First-principles data

Measurements on LiTaO3 (R3c) find a formation enthalpy of -1419.2 kJ/mol (hexagonal, 298 K). ferroelectric LiTaO3 (R3c) was studied in DFT (r2SCAN), where its E_f equals -2.9 eV per atom.
Nb2HfN (P4/nmm, no. 129) was studied in r2SCAN+SOC, where its N(E) within ~0.4 eV of E_F equals 0.791 states/eV per atom.
Cr8NbTaHf2 (P-4m2, no. 115) (1/1 superlattice) was studied in WC, where its N(E) within ~0.4 eV of E_F equals 0.777 states/eV per atom.
Within HSE06+D3, TaYS4 (P2/m, no. 10) is found to have an average distance from Y to its 6 nearest neighbors of 2.686 angstrom.
ZrVTe4 (P-3m1) (2 + 2 superlattice) was studied in rev-vdW-DF2, where its N(E) within ~0.4 eV of E_F equals 0.637 states/eV per atom, its electron spin polarization in an energy window around E_F equals 47.79 % and its highest spin magnetic moment among all atomic sites equals 1.367 μ_B.
NiCoIr2Cr2 (Pm, no. 6) (1/1 superlattice) was studied in DFT-PBEsol, where its E_f equals -0.1 eV per atom.
Within r2SCAN+D3(BJ), 1T-PtSe2 is found to have an E_f of -0.4 eV per atom.
WIr2Pt2 (P4/n) (2 + 2 superlattice) was studied in DFT (r2SCAN), where its average volume per atom equals 15 Å³/atom.